First-principles data

We ran r²SCAN+D3(BJ)-ATM on Se substituting for N (site 2 of 2) in AuAgC4N4 (space group P2/c) (1 in 16) and found that its substitution energy E_sub is 2.05 eV.
When a Bi-for-Be substitution in B3 beryllium selenide (1/27 substitution) is calculated with HSE06 hybrid DFT (remark: doubtful), the substitution energy E_sub is 5.81 eV.
We ran MACE-MPA-0 (machine-learned potential) on a Cd-for-Ga substitution in tetragonal Ga2Al (space group #123) (1/36 substitution) and found that its substitution energy E_sub is 0.25 eV.
When a Sb-for-Hf substitution in trigonal HfVS4 (space group #164) (1/6 substitution) is calculated with rVV10, the substitution energy E_sub is 4.95 eV.
We ran HSE06 hybrid DFT on a Ge-for-As substitution in tetragonal ScAsTe (space group #129) (1/8 substitution) (remark: doubtful) and found that its substitution energy E_sub is 0.53 eV.
When a Se-for-Sb substitution in hexagonal NaBeSb (space group #194) (1/8 substitution) is calculated with HSE06 hybrid DFT (remark: doubtful: it includes the strain energy of another functional's geometry), the substitution energy E_sub is -0.15 eV.
When a Ca-for-Mo substitution in A15 trimolybdenum silicide (1/24 substitution) is calculated with r²SCAN+D3(BJ)-ATM, the substitution energy E_sub is 2.89 eV.
When a La-for-Sr substitution in monoclinic Ba5Sr2Ca5 (space group #12) (1/6 substitution) is calculated with PET-MAD-S 1.6 (machine-learned potential), the substitution energy E_sub is 0.50 eV.
When N substituting for O (site 2 of 3) in BaV2O6 (space group C2/m) (1 in 36) is calculated with DFT (PBEsol), the substitution energy E_sub is 4.65 eV.
When a Mg-for-Sn substitution in hexagonal Ti4C2GeSn (space group #187) (1/4 substitution) is calculated with r²SCAN+SOC (remark: doubtful), the substitution energy E_sub is 0.27 eV.
We ran DFT (PBEsol) on a Ge-for-Si substitution in monoclinic Y2Cr2CSi2 (space group #12) (1/8 substitution) and found that its substitution energy E_sub is 0.12 eV.
When a Cd-for-Al substitution in hexagonal Au7Al3 (space group #186) (1/12 substitution) is calculated with optPBE-vdW (remark: doubtful: it includes the strain energy of another functional's geometry), the substitution energy E_sub is 0.79 eV.
When Sc substituting for Ta (site 1 of 3) in Hf3Ta4NbC8 (space group P2/m) (1 in 8) is calculated with PET-OMAD-S (machine-learned potential), the substitution energy E_sub is -0.25 eV.
When a Nb-for-Ta substitution (4-fold site) in orthorhombic Ta5B2Ge (space group #69) (1/20 substitution) is calculated with HSE06 hybrid DFT, the substitution energy E_sub is -0.08 eV.
We ran PET-OMat-S (machine-learned potential) on Al substituting for Pd in PdIn (space group Pm-3m) (1 in 16) and found that its substitution energy E_sub is 1.50 eV.
We ran PET-OMat-S (machine-learned potential) on Ni substituting for Al in PdAl (space group P213) (1 in 16) and found that its substitution energy E_sub is 1.88 eV.
We ran r²SCAN+D3(BJ)-ATM on P substituting for As (4-fold site) in KCd2Zn2As3 (space group R-3m) (1 in 12) and found that its substitution energy E_sub is 0.03 eV.
When an Al-for-Ga substitution in rhombohedral Ga6Ge5 (space group #167) (1/36 substitution) is calculated with HSE06 hybrid DFT (remark: doubtful: it includes the strain energy of another functional's geometry), the substitution energy E_sub is -0.07 eV.
When Ir substituting for Rh (next to 1 Au and 6 La) in La6Rh2CoAu (space group R3) (1 in 8) is calculated with PET-OMat-S (machine-learned potential), the substitution energy E_sub is -0.17 eV.
We ran DFT-LDA on a Hf-for-In substitution (site 2 of 2) in monoclinic indium orthovanadate (space group #12) (1/4 substitution) (remark: doubtful: it includes the strain energy of another functional's geometry) and found that its substitution energy E_sub is -4.54 eV.
When As substituting for Se in Ga2SeTe2 (space group Cc) (1 in 6) is calculated with DFT (PBEsol), the substitution energy E_sub is 1.47 eV.
When an Ag-for-W substitution in MnP-type tungsten monophosphide (1/16 substitution) is calculated with r2SCAN meta-GGA, the substitution energy E_sub is 2.18 eV.
When a Bi-for-Te substitution (site 6 of 7) in trigonal Mo3VSeTe7 (space group #156) (1/21 substitution) is calculated with BEEF-vdW, the substitution energy E_sub is 1.16 eV.
When an As-for-Ge substitution (4-fold site) in orthorhombic Y2Pd4GaGe3 (space group #21) (1/9 substitution) is calculated with BEEF-vdW (remark: doubtful: it includes the strain energy of another functional's geometry), the substitution energy E_sub is 0.07 eV.